Computed values

When rhombohedral Y₂C(0001) on top of cubic Cs₂SnCl₆(111) is calculated with r2SCAN+rVV10 (remark: this method failed a lab check: work of separation), the separation work is 2.58 J/m^2. When orthorhombic GeS(001) on top of orthorhombic MgSiN₂(010) is calculated with r2SCAN+rVV10, the separation work is 0.53 J/m^2, the d_min (film–substrate) is 2.02 Å and the interface dipole Δ is 0.25 eV. We ran r2SCAN+rVV10 on R-3 Pd20Te7(01-12) on Pnma YScO3(001) (remark: this method failed a lab check: work of separation) and found that its separation work is 1.19 J/m^2. We ran r2SCAN+rVV10 on rhombohedral NaScO₂(0001) on top of orthorhombic BaPbO₃(110) and found that its separation work is 1.13 J/m^2, its d_min (film–substrate) is 2.20 Å and its interface dipole Δ is -3.56 eV.